Compound, Symmetry, Functional, Energy at which optical absorption first reaches 10 per micrometre [eV], Reflectance at 589 nm [%], Refractive index at 589 nm, Im(ñ) at 589 nm, Refractive index at 193 nm, Im(ñ) at 193 nm
Pb5GeO8, P-1, HSE06, 3.539, 17.95, 2.470, 0.000, 1.974, 1.457